DFT results

Calculations on Co(CH2CCH2)(CO)2(a) → Co(CO)2(a) + CH2CCH2(a) on the cobalt (0001) surface with rev-vdW-DF2 yield a r(Co···C) of the scissile bond in the transition structure of 2.45 Å, an imaginary frequency of the transition state (magnitude, rigid slab) of 125 cm^-1, a Q_ads^TS (Bader, net) of -1.32 e and a zero-point energy correction to the forward activation energy of -0.02 eV. Calculations on the reaction Co(Cp)* + H* → Co* + CpH* on Al/Co-terminated CoAl(110) with rev-vdW-DF2 (remark: the saddle is only one stage's, and another may be higher; the barrier may be too low, as DFT didn't follow the whole path; DFT didn't follow the whole path) yield a r(Co···C) of the scissile bond in the transition structure of 2.88 Å, a C-H separation at the saddle point for the nascent bond of 1.11 Å, an imaginary frequency of the transition state (magnitude, rigid slab) of 28 cm^-1, a Q_ads^TS (Bader, net) of -0.84 e and a zero-point energy correction to the forward activation energy of 0.00 eV.